Computed values

rock salt-type AlN:B,Gd (8.33% B, 8.33% Gd, relative to all cations) (stress-free, one quasi-random Al40B4Gd4N48 cell) was studied in LDA (remark: the same calculation in r2SCAN+rVV10 missed its lab check), where its energy relative to the wurtzite phase equals 283.5 meV per formula unit. zinc blende Al0.75Sc0.25N with Ca on 8.33% of the cation sites and Hf on 8.33% of the cation sites (stress-free, one quasi-random Al28Sc12Hf4Ca4N48 cell) was studied in PBEsol (remark: not checked against measurements), where its energy relative to the wurtzite phase equals 118.2 meV per formula unit.